According to hybrid DFT (HSE06), a-Al2O3/a-SiO2 interface with a nearby oxygen vacancy (4.1 Å into the amorphous Al2O3 from interface 2, at a site bonded to 3 Al) (remark: one site in one model; includes a wider rearrangement of the stack; not converged with the cell's size; an unsure charge correction; a lower structure may be missing; this method missed its lab check) has a defect level (+2/0) above EV of a-Al2O3 of 4.22 eV, a thermodynamic transition level (+2/0), energy below the conduction band minimum of amorphous Al2O3 of 1.22 eV, a defect level (+2/0) above EV of a-SiO2 of 4.71 eV and a thermodynamic transition level (+2/0), energy below the conduction band minimum of amorphous SiO2 of 2.77 eV.

According to hybrid DFT (HSE06), an O vacancy near the interface of amorphous Al2O3 on β-Ga2O3(-201) (3.1 Å into the β-Ga2O3 from interface 2, at a site bonded to 3 Ga) (remark: one site in one model; a metastable level; this method missed its lab check) has a defect level (+1/0) above EV of a-Al2O3 of 2.40 eV and a thermodynamic transition level (+1/0), energy below the conduction band minimum of amorphous Al2O3 of 3.04 eV.